{"formula": "NiAs-type NiBi", "xc": "DFT-PBE", "lowest zone-center optical phonon frequency (negative if imaginary) [cm^-1]": 89.32}